HISS gives tungsten substituting for indium together with added hydrogen near the amorphous HfO<sub>2</sub>/amorphous In<sub>3</sub>GaZn<sub>2</sub>O<sub>8</sub> interface (1.3 angstroms inside the In<sub>3</sub>GaZn<sub>2</sub>O<sub>8</sub> (amorphous) from interface 1) (remark: one site in one model; the glass itself may hold the carrier; includes a wider rearrangement of the stack; its depth differs with its charge; the same calculation in HSE06 missed its lab check) a transition level above valence band of amorphous In3GaZn2O8 (+4/+3) of 2.72 eV.